At the DFT (r2SCAN) level, SrGeSeO6 [P312] shows a quadrupole coupling size (O) of 8.59 MHz and a highest NQR line (O) of 2.41 MHz. At the r2SCAN+rVV10 level, C6H4BrHgNO2 [C2/c, monoclinic] shows a quadrupole coupling size (Br) of 202 MHz and a highest NQR line (Br) of 108 MHz. At the DFT (r2SCAN) level, CaHfO3 [P4mm] shows a quadrupole coupling size (Hf) of 391 MHz and a highest NQR line (Hf) of 83.7 MHz. According to r2SCAN+rVV10, K2SrGeCl6 [R3, rhombohedral] has a quadrupole coupling size (Ge) of 0.999 MHz and a highest NQR line (Ge) of 0.166 MHz. At the DFT (r2SCAN) level, MnInAlS4 [I-4, tetragonal] shows a quadrupole coupling size (In) of 38.3 MHz, a highest NQR line (In) of 6.38 MHz, a field gradient Vzz (Al) of -0.05 ×10²¹ V/m², a field gradient's asymmetry (Al) of 0.09, a quadrupole coupling size (Al) of 0.179 MHz and a highest NQR line (Al) of 0.053 MHz. According to r2SCAN+rVV10, Ba2CuZrS5 [Cmc21, orthorhombic] has a quadrupole coupling size (Zr) of 24.6 MHz and a highest NQR line (Zr) of 7.01 MHz. According to DFT (r2SCAN), Na(O2)2 [P4/mbm, tetragonal] has a quadrupole coupling size (O) of 11.9 MHz and a highest NQR line (O) of 3.26 MHz. According to DFT (r2SCAN), CoGe4 [I4/mmm, tetragonal] has a quadrupole coupling size (Ge) of 40.5 MHz and a highest NQR line (Ge) of 6.69 MHz. At the DFT (r2SCAN) level, ordered LaPd2Ga0.5Al1.5 [P-4m2, tetragonal] shows a quadrupole coupling size (Ga) of 2.90 MHz and a highest NQR line (Ga) of 1.45 MHz. At the DFT (r2SCAN) level, Ir2InGa2 [I4/mmm, tetragonal] shows a quadrupole coupling size (Ga) of 11.4 MHz and a highest NQR line (Ga) of 5.72 MHz. According to DFT (r2SCAN), ScTiCoRh [P4mm, tetragonal] has a quadrupole coupling size (Ti) of 1.38 MHz, a highest NQR line (Ti) of 0.296 MHz, a field gradient Vzz (Co) of 1.28 ×10²¹ V/m², a field gradient's asymmetry (Co) of 0.00, a quadrupole coupling size (Co) of 13.0 MHz and a highest NQR line (Co) of 2.78 MHz. At the r2SCAN+rVV10 level, KHgSbS3 [C2/c, monoclinic] shows a quadrupole coupling size (Sb) of 403 MHz and a highest NQR line (Sb) of 121 MHz.